Task: estimate the r2SCAN+rVV10 result for P63/mmc Ru(0001) on I4/mmm Ca4Bi2O(001).
Answer: shortest film–substrate distance 2.82 Å and potential step due to the interface dipole 2.22 eV

Task: estimate the r2SCAN+rVV10 result for Fm-3m Au(100) on Pnnm RuSb2(101).
Answer: shortest film–substrate distance 2.67 Å and potential step due to the interface dipole 0.412 eV

Q: What does r2SCAN+rVV10 give for Fm-3m Rb2O(100) on Fd-3m Si(111), fit 3?
A: The shortest film–substrate distance is 3.48 Å.

Task: estimate the r2SCAN+rVV10 result for Pm-3n Cr3Si(100) on Pa-3 MgSe2(100).
Answer: shortest film–substrate distance 2.41 Å and potential step due to the interface dipole -1.02 eV

Q: What does r2SCAN+rVV10 give for hexagonal LaGa2(0001) grown on rhombohedral ZnGeO3(0001)?
A: The shortest film–substrate distance is 2.63 Å and the potential step due to the interface dipole is 0.360 eV.

Q: What does r2SCAN+rVV10 give for cubic SrHg(110) grown on cubic SrF2(110)?
A: The shortest film–substrate distance is 2.58 Å and the potential step due to the interface dipole is 2.12 eV.

Task: estimate the r2SCAN+rVV10 result for hexagonal SrPd5(10-10) grown on monoclinic La2Si2O7(001).
Answer: shortest film–substrate distance 2.29 Å and potential step due to the interface dipole 0.117 eV

Q: What does r2SCAN+rVV10 give for P63/mmc Mg(0001) on Cmcm CaPtO3(010), fit 2?
A: The shortest film–substrate distance is 1.94 Å and the potential step due to the interface dipole is -2.61 eV.

Task: estimate the r2SCAN+rVV10 result for body-centered cubic Nb(110) grown on monoclinic ScAl3N4(010) [wurtzite (11-20)].
Answer: shortest film–substrate distance 2.06 Å and potential step due to the interface dipole 1.74 eV

Q: What does r2SCAN+rVV10 give for Fd-3m Si(111) on P-3m1 CaZn2P2(0001)?
A: The shortest film–substrate distance is 2.45 Å.

Q: What does r2SCAN+rVV10 give for orthorhombic K2PtS2(011) grown on cubic Si(111), lattice match 2?
A: The shortest film–substrate distance is 2.29 Å.

Task: estimate the r2SCAN+rVV10 result for NaCl-type InTe(111) grown on orthorhombic GeSe(100).
Answer: shortest film–substrate distance 2.95 Å and potential step due to the interface dipole -0.237 eV

Task: estimate the r2SCAN+rVV10 result for L12 Ni3Si(100) grown on monoclinic Bi2O3(10-1).
Answer: shortest film–substrate distance 1.91 Å and potential step due to the interface dipole 1.67 eV

Q: What does r2SCAN+rVV10 give for cubic HfN(100) grown on high-temperature BaSiO3(001)?
A: The shortest film–substrate distance is 2.21 Å and the potential step due to the interface dipole is 1.87 eV.

Task: estimate the r2SCAN+rVV10 result for P-6m2 WN(0001) on P-3m1 Tm2O2S(0001).
Answer: shortest film–substrate distance 2.05 Å and potential step due to the interface dipole 2.14 eV

Task: estimate the r2SCAN+rVV10 result for P63/mmc Co(10-10) on P-4m2 AlInAs2(100) [zincblende (110)], fit 2.
Answer: shortest film–substrate distance 2.28 Å and potential step due to the interface dipole 0.248 eV